Calculated properties

Calculations on lead substituting for gallium in strontium gallium silicide Sr₄GaSi₃ (space group #25) (substituted fraction x = 1/4) with r2SCAN yield a lattice constant a of 4.169 Å, a lattice constant b of 4.827 Å, a lattice constant c of 11.49 Å, a mean distance from the doped site to its 2 nearest neighbours of 2.756 Å and a change in volume per atom of 1.135 %.

Calculations on Zr₂Ni₂GeSb (space group #43) with r2SCAN yield a lattice constant a of 8.478 Å, a lattice constant b of 8.482 Å and a lattice constant c of 11.95 Å.

Calculations on the sodium gallium arsenide NaGaAs (space group #12) with HSE06 yield a lattice constant a of 9.765 Å, a lattice constant b of 4.010 Å, a lattice constant c of 7.281 Å, a density of 3.962 g/cm³, a mean distance to the nearest neighbour of 2.661 Å and a β of the conventional cell of 99.69 °.

Calculations on the Ag-Cu compound Ag₅Cu (space group #8) with r2SCAN yield a lattice constant a of 10.55 Å, a lattice constant b of 2.897 Å, a lattice constant c of 6.719 Å, a density of 10.16 g/cm³, a mean distance to the nearest neighbour of 2.757 Å and a β of the conventional cell of 106.5 °.

With r2SCAN, we obtain for Sn₃GeSi₁₀ (space group #160) a lattice constant a of 4.031 Å and a lattice constant c of 69.29 Å.

With r2SCAN, we obtain for Na substituting for Ta in TaMoN (space group P4/nmm) (1 in 8) a lattice constant a of 3.091 Å, a lattice constant c of 7.768 Å, a mean distance from the doped site to its 5 nearest neighbours of 2.281 Å and a change in volume per atom of 0.336 %.

Calculations on aluminum substituting for silicon in SiO₂ (silicon dioxide) (space group #58) (substituted fraction x = 1/16) with HSE06 yield a lattice constant a of 5.095 Å, a lattice constant b of 8.856 Å, a lattice constant c of 8.732 Å, a mean distance from the doped site to its 4 nearest neighbours of 1.731 Å and a change in volume per atom of 1.567 %.

Calculations on copper substituting for silicon in gupeiite (triiron silicide) (25% Cu substitution) with PBEsol yield a lattice constant a of 5.555 Å, a mean distance from the doped site to its 8 nearest neighbours of 2.437 Å and a change in volume per atom of 1.460 %.

Calculations on the cobalt nickel indium antimonide CoNiInSb (space group #51) with r2SCAN yield a lattice constant a of 4.945 Å, a lattice constant b of 4.031 Å, a lattice constant c of 6.906 Å, a density of 8.546 g/cm³, a mean distance to the nearest neighbour of 2.542 Å and a mean distance from In to its 6 nearest neighbours of 2.624 Å.

With HSE06, we obtain for the magnesium vanadium oxide MgV₄O₁₀ (space group #2) a lattice constant a of 4.967 Å, a lattice constant b of 5.290 Å and a lattice constant c of 7.745 Å.

With r2SCAN, we obtain for palladium substituting for copper in copper(II) molybdate-III (substituted fraction x = 1/4) (remark: not the ground state) a lattice constant a of 4.859 Å, a lattice constant b of 4.846 Å, a lattice constant c of 6.035 Å, a mean distance from the doped site to its 4 nearest neighbours of 1.996 Å and a change in volume per atom of 4.077 %.

With PBEsol, we obtain for a substitutional lithium atom (site 2 of 3) in open-framework elemental silicon (Si24) (substituted fraction x = 1/36) a lattice constant a of 3.749 Å, a lattice constant b of 10.67 Å, a lattice constant c of 12.58 Å, a mean distance from the doped site to its 4 nearest neighbours of 2.699 Å and a change in volume per atom of -2.891 %.

Calculations on KLaTi2O6 (space group P4/mmm) with r2SCAN yield a lattice constant a of 3.906 Å and a lattice constant c of 7.839 Å.

Calculations on manganese substituting for nickel in Ni-Au compound NiAu₃ (space group #12) (substituted fraction x = 1/8) with PBEsol yield a lattice constant a of 5.607 Å, a lattice constant b of 5.604 Å, a lattice constant c of 8.380 Å, a mean distance from the doped site to its 12 nearest neighbours of 2.817 Å and a change in volume per atom of 0.733 %.

With r2SCAN, we obtain for the Au-In compound Au₅In₃ (space group #63) a lattice constant a of 8.088 Å, a lattice constant b of 7.548 Å and a lattice constant c of 10.73 Å.

Calculations on cesium substituting for barium in Ba-Pd compound BaPd₅ (space group #191) (substituted fraction x = 1/6) with r2SCAN yield a lattice constant a of 5.562 Å, a lattice constant c of 4.357 Å, a mean distance from the doped site to its 18 nearest neighbours of 3.454 Å and a change in volume per atom of 0.467 %.